- CuSbSr in P6_3/mmc, No. 194, n-type carriers: r2SCAN+SOC (remark: The undoped crystal's own electrons and holes change the coefficient by 10 μV/K or more up to 10²⁰ per cm³ at 300 K, up to 10²⁰ at 600 K and up to 10²¹ at 900 K, and the second set's often at heavier doping and lower temperature too. Those values, of which some even have their sign reversed, hang on the overlap, and on giving electrons and holes the same relaxation time. r2SCAN can close a real gap. HSE06 gives these bands a gap of 0.23 eV) Seebeck coefficient at 300 K (doping 1e+18 per cm³) -3 μV/K